PBEsol predicts that O$_{8}$ScTa$_{2}$Y (P2) (remark: doubtful) has a reciprocal of the direction-averaged inverse hole effective mass of 2.646 m₀. PBE+U gives Ba2TiSnO6 (Fm-3m) an atomic volume of 13.9 A^3/atom.